Ga3PAs2 [C2/c] | PBEsol | density of states N(E) averaged over approximately EF ± 0.4 eV: 0.468 states/eV per atom | configurational energy relative to the ordered C2/m structure containing 56% unlike pairs: -1.345 meV atom⁻¹
D022 Al₃V [#139], +2% biaxial strain in the (110) plane, other dimensions held | LDA | density of states N(E) averaged over approximately EF ± 0.2 eV: 0.262 states/eV per atom | mean carrier speed at the Fermi energy: 1.992 10⁵ m/s | E_strain: 11.70 meV atom⁻¹ | average in-plane stress (σxx + σyy)/2 (tensile > 0): 6.423 GPa
CuAg3Hg2Si2S8 [P1], at 1.5 GPa | BEEF-vdW | reciprocal of the direction-averaged inverse hole effective mass: 0.720 m_e
AgCo₂Nb [#225] | PET-OMat-S (machine-learned potential) | Hill shear modulus: 50.00 GPa | Young's modulus E in the Hill approximation: 137.5 GPa | elastic constant C11: 209.5 GPa | elastic constant C12: 170.9 GPa | elastic constant C44: 92.59 GPa | Poisson's ratio νH in the Hill approximation: 0.375
Mg2Sc2O5 [P63/mmc], -3% uniaxial strain along [1-100] | MS2 | calculated bandgap energy: 3.22 eV
L10 FeNi [P4/mmm] | PBEsol | mass per unit volume: 8.847 g/cm3 | nearest-neighbor distance averaged over all atoms: 2.466 Å | unit cell dimension a: 2.466 Å | unit-cell edge length c: 3.534 Å | shortest Ni–X distance (X any atom): 2.466 Å; vs measured: a = 2.533, c = 3.582 Å (tetrataenite, X-ray diffraction); FeNi (tetrataenite, P4/mmm): density 8.28 g/cm³
diamond cubic Si [Fd-3m] | Tersoff (force field) | ΔE (vs. P43212 phase): -416.1 meV atom⁻¹
LaOSc [#129] | LDA | density of states N(E) averaged over approximately EF ± 0.2 eV: 1.325 states/eV per atom
CoIrScSn [#216] | v2-sregTM | magnetic moment per atom: 0.26 μ_B/atom
O₃PbRu [#11] | r2SCANh | calculated minimum direct band gap: 1.224 eV
Ba₂O₆SnTi [#123] | HSE06 | calculated bandgap energy: 4.07 eV
CuNiAl [P3m1] | r2SCAN | density of states N(E) averaged over approximately EF ± 0.2 eV: 0.633 states/eV per atom | Hill shear modulus: 63.02 GPa | Young's modulus E in the Hill approximation: 165.4 GPa | elastic constant C11: 229.1 GPa | elastic constant C12: 110.8 GPa | elastic constant C13: 89.93 GPa